First-principles data

Crystal, Case, Method, Remark, Result
one Li atom on free-standing monolayer 1T-ZrS2 with one S vacancy in the upper face, where it lands from below, r2SCAN+rVV10, this method missed its lab check, height above the sheet's mid-plane -2.57 Å
one Nb atom on free-standing monolayer 1T-ZrS2 with one S vacancy in the upper face, at the transition state for passing through, r2SCAN+rVV10, -, height above the sheet's mid-plane -1.48 Å; Bader charge of Nb 1.04 e; Hirshfeld moment of Nb 0.40 μB; net spin moment 1 μB; shortest Nb-S distance 2.36 Å; shortest Nb-Zr distance 2.77 Å
single Pt atom on freestanding 1H-MoTe2 monolayer with one Te vacancy in the top Te layer, "adsorption from the upper side, relaxed", r2SCAN+rVV10, this method missed its lab check, height above the sheet's mid-plane 1.53 Å
Ga adatom on freestanding h-BN (monolayer) with a Stone-Wales bond-rotation defect, "adsorption from the upper side, relaxed", r2SCAN+rVV10, this method missed its lab check; the atom heals the defect, height above the sheet's mid-plane 2.30 Å
Sn adatom on freestanding h-BN (monolayer) with a Stone-Wales bond-rotation defect, "adsorption from the upper side, relaxed", r2SCAN+rVV10, this method missed its lab check; the atom heals the defect, height above the sheet's mid-plane 2.08 Å
Ti adatom on freestanding 1T-PtSe2 (monolayer) with an isolated Pt vacancy, adsorbed state for incidence from below, r2SCAN+rVV10, this method missed its lab check; the atom pulls one of the sheet's from its place, height above the sheet's mid-plane -1.27 Å
Al single atom + V_S(top) in free-standing 1T-SnS2 monolayer, adsorbed state for incidence from below, r2SCAN+rVV10, this method missed its lab check, height above the sheet's mid-plane -0.78 Å
one Cu atom on free-standing monolayer 1H-WSe2 with two neighbouring Se vacancies in the upper face, at the transition state for passing through, r2SCAN+rVV10, -, height above the sheet's mid-plane -0.44 Å; Bader charge of Cu -0.02 e; Hirshfeld moment of Cu 0.09 μB; net spin moment 1 μB; shortest Cu-Se distance 2.28 Å; shortest Cu-W distance 2.37 Å
one Fe atom on free-standing monolayer GaS with one S vacancy in the upper face, at its deepest site, r2SCAN+rVV10, -, height above the sheet's mid-plane 0.17 Å; Bader charge of Fe -0.04 e; Hirshfeld moment of Fe 1.90 μB; net spin moment 2 μB; shortest Fe-Ga distance 2.30 Å
Cu single atom + V_S(top) in free-standing 1T-TiS2 monolayer, adsorbed state for incidence from below, r2SCAN+rVV10, this method missed its lab check, height above the sheet's mid-plane -1.68 Å
K single atom + V_Se(top) in free-standing 1T-PtSe2 monolayer, adsorbed state for incidence from below, r2SCAN+rVV10, this method missed its lab check, height above the sheet's mid-plane -3.62 Å
Mo adatom on freestanding h-BN (monolayer) with a Stone-Wales bond-rotation defect, "adsorption from the upper side, relaxed", r2SCAN+rVV10, this method missed its lab check; the atom heals the defect, height above the sheet's mid-plane 3.03 Å
one Cs atom on free-standing monolayer 1H-WSe2 with one W vacancy, at the transition state for passing through, r2SCAN+rVV10, -, height above the sheet's mid-plane 0.00 Å; Bader charge of Cs 0.59 e; Hirshfeld moment of Cs 0.04 μB; net spin moment 1 μB; shortest Cs-Se distance 3.00 Å; shortest Cs-W distance 3.46 Å
individual V atom on a free-standing 1H-WSe2 membrane with a single-atom W vacancy, at the energy maximum along the penetration reaction coordinate, r2SCAN+rVV10, -, height above the sheet's mid-plane 1.92 Å; Bader charge of V 1.18 e; Hirshfeld moment of V 2.45 μB; net spin moment 1 μB; shortest V-Se distance 2.34 Å; deformation energy of the sheet 0.97 eV
one Au atom on free-standing monolayer h-BN with a Stone-Wales defect, at the transition state for passing through, r2SCAN+rVV10, the atom heals the defect, height above the sheet's mid-plane -2.43 Å; Bader charge of Au -0.13 e; Hirshfeld moment of Au 0.80 μB; net spin moment 1 μB; shortest Au-N distance 2.37 Å; deformation energy of the sheet 1.51 eV
single W atom on freestanding 1H-MoTe2 monolayer with one Te vacancy in the top Te layer, adsorbed state for incidence from below, r2SCAN+rVV10, this method missed its lab check, height above the sheet's mid-plane -3.31 Å